1. Ni(CH2CHCH)Cp adsorbed on Ni/Si-terminated NiSi(111): rev-vdW-DF2 minimum adsorbate–surface Ni–Si distance 2.28 Å, shortest Ni(adsorbate)–Ni(surface) bond length 2.48 Å, minimum adsorbate–surface C–Ni distance 2.21 Å, minimum adsorbate–surface C–Si distance 1.86 Å, maximum Ni-C bond length within the adsorbate 2.18 Å, maximum C–C bond distance in the adsorbate 1.51 Å
2. Ni(iPr-amd)2 adsorbed on Si-terminated NiSi2(111), iPr-amd: N,N'-diisopropylacetamidinate: rev-vdW-DF2 minimum adsorbate–surface Ni–Si distance 2.22 Å, shortest Ni(adsorbate)–Ni(surface) bond length 2.50 Å, minimum adsorbate–surface N–Si distance 1.81 Å, maximum C–C bond distance in the adsorbate 1.54 Å, maximum C-N bond length within the adsorbate 1.49 Å, adsorbate Ni–N bond length 2.02 Å